DFT results

SCAN run on tetragonal VMoCo2Si2 (P-4m2) (remark: doubtful: it includes the strain energy of another functional's geometry) finished: energy of mixing from VCoSi and MoCoSi in the F-43m structure = 2.532 meV/atom